{"formula": "amorphous HfO2 on amorphous InGaZn4O7", "case": "model's 36 Zn atoms bonded to four O in the amorphous InGaZn4O7 in a stack", "xc": "PBEsol on HSE06 geometries", "remark": "atoms' shifts narrowly missed their lab check; one small model of the interface", "mean initial-state Zn 2p binding-energy shift (relative to the mean line inside the amorphous InGaZn4O7) [eV]": -0.07, "lowest initial-state Zn 2p binding-energy shift (relative to the mean line inside the amorphous InGaZn4O7) [eV]": -0.58, "highest initial-state Zn 2p binding-energy shift (relative to the mean line inside the amorphous InGaZn4O7) [eV]": 0.44}